Calculated properties

vapor-phase ligand metathesis of TaCl5 with Ga(CH3)3 giving Ta(CH3)Cl4 and Ga(CH3)2Cl by ωB97M-V//ωB97X-D3(BJ) -> Eckart tunneling factor at the highest transition state (100 °C) 1, Eckart tunneling factor at the highest transition state (200 °C) 1, Eckart tunneling factor at the highest transition state (300 °C) 1, Eckart tunneling factor at the highest transition state (400 °C) 1
amorphous indium zinc oxide with an atomic In:Zn ratio of 5:1, In atom (bonded to 6 O; 3.90 Å from the defect) at an O vacancy (charge +2; the missing O was bonded to 1 In and 2 Zn; nearest metals In at 2.2 Å, Zn at 2.3 Å, Zn at 2.5 Å, In at 3.2 Å and In at 3.7 Å) by r²SCAN (remark: such values missed their lab check, which had only other elements; a learned potential made the glass) -> quadrupole coupling C_Q of ¹¹⁵In 334 MHz, field-gradient asymmetry η 0.77
(0001) face of β-Si3N4 carrying 6.0 NH2 and 6.0 NH groups per nm², with 5.3 HCl per nm² added, one impact of a neutral 25 eV Ar atom, incident along the normal, on a line that passes 1.56 Å from Cl 2.5 Å above the top and 0.60 Å from H 0.7 Å above the top, slab at 0 K, at the moment of the greatest force on the projectile by PBEsol on r²SCAN geometries (remark: not checked against measurements; one trajectory, not a mean) -> potential energy (relative to the slab at rest and the projectile far away) 11.05 eV
Rh(CH2CHCH2)3/Rh(100) adsorption system by RPBE//rev-vdW-DF2 (remark: the same calculation in rev-vdW-DF2 missed its lab check; a bond is so stretched that an adsorbate may be little more than its pieces) -> adsorption energy (negative if bound) -1.49 eV, formation energy (against Rh(s), CH4(g) and H2(g)) 10.01 eV
hydroxylated wurtzite ZnO(0001), with 5.6 bridging OH per nm², surface O atom (bonded to 2 Zn, and to Sn of the adsorbate; 0.2 Å above the adsorbate-free surface's top heavy atom) beside the adsorbed product of the step O-H* + SnMe(NMe2)3 → O-SnMe(NMe2)2* + HNMe2, coverage 0.92 per nm² by r²SCAN on r²SCAN+rVV10 geometries (remark: the slab has an unscreened polarization field; the product may have lower forms) -> Bader charge of O (ground state) -1.27 e, Bader charge of O (with the core hole, counting its charge) -0.80 e
(101)-oriented α-cristobalite SiO2 with a single-silanol surface concentration of 4.9 × 10¹⁴ cm⁻², O atom (in C10H26MoN3O; bonded to H and Mo; accepting 2 H bonds from O, donating an H bond to O) of the adsorbed product of the step O-Mo(NtBu)2(NMe2)* + H2O → O-Mo(NtBu)(NHtBu)(NMe2)(OH)* (earlier: Mo(NtBu)2(NMe2)2 binds at O-H and loses NMe2 as HNMe2), 0.61 nm⁻² coverage by r²SCAN on r²SCAN+rVV10 geometries (remark: the product may have lower forms) -> Bader charge of O (ground state) -1.31 e, Bader charge of O (with the core hole, counting its charge) -0.84 e, adsorbate's gain of Bader electrons with the core hole (which overstates the charge transfer) 0.16
HfO2(-111) (monoclinic, clean surface), surface Hf atom (bonded to 6 O, and to N of the adsorbate; 1.1 Å below the adsorbate-free surface's top heavy atom) beside intact adsorbed HNMe2, 0.76 nm⁻² coverage by HSE06 ΔSCF on r²SCAN+rVV10 geometries (remark: its lab check passed, but had no case like this; less sure for a transition metal in a compound) -> core-level Hf 4f7/2 binding-energy shift (relative to the substrate's own line) 0.20 eV
amorphous-phase In2O3, O atom (neighbours In at 2.09 Å (which has 6 O), In at 2.09 Å (6 O), In at 2.11 Å (5 O); 3.87 Å from the defect) at an O vacancy holding one H (charge -1; as H on metal; the missing O was bonded to 3 In; nearest metals In at 1.7 Å, In at 1.9 Å, In at 2.2 Å, In at 3.3 Å and In at 3.7 Å) by r²SCAN (remark: such values missed their lab check; a learned potential made the glass; the structure isn't a minimum in HSE06; it may ionize in a larger cell; metals trap two of the electrons, and in HSE06 such forms are almost never as stable as charge +1; the sign means little, as η is near 1) -> quadrupole coupling C_Q of ¹⁷O -1.58 MHz, field-gradient asymmetry η 0.98
gas-phase reaction Hf(MeCp)2(CH3)2 + cyclo[NHSiH2NHSiH2] → Hf(NHSiH2NHSiH2(cyclo[C(CH3)CHCHCHCH]))(MeCp)(CH3)2, second reactant: a molecular model of a silazane ring of two Si; surface modeled: silicon nitride by ωB97X-D3(BJ) (remark: the new group bends back onto the metal, which a surface may not allow) -> Hirshfeld charge on the Hf in the product 0.60 e, Hirshfeld charge on the Si at the reaction site in the product 0.38 e
interstitial H near the interface of pseudomorphic Ge on Si(001), depth 5.8 Å in Ge (interface 1), bonded to 2 Ge in charge state +1 and to 1 Ge in charge state -1 by HSE06 (remark: one site in one model) -> net spin moment (charge state -1) 0.00 μB, length of the H atom's shortest bond, to Ge (charge state -1) 1.700 Å, intrinsic atomic orbital (IAO) charge of the H atom (charge state -1) -0.19 e
a-Ta2O5 (4.7 OH/nm²), Cl atom (in Cl3Si; bonded to Si; one of 3 alike) of reacted SiCl4 (split into Cl3Si (on O) and Cl (with no bond to the surface)), 0.79 nm⁻² coverage by PBEsol ΔSCF on r²SCAN+rVV10 geometries (remark: not checked against measurements; one small patch, and a learned potential made the glass; the surface is metastable, as it has a lower form; other products may be lower) -> core-level Cl 2p3/2 binding-energy shift (relative to Cl bonded to Si in gaseous SiCl4) -2.46 eV
orthorhombic Ni2Si (Pnma), Mg_{i} center by PBEsol on r²SCAN geometries (remark: not checked against measurements; the whole cell distorts, so it may depend on the cell's size; it pushes an atom of Ni off its site) -> solution energy (against bulk Mg) 4.09 eV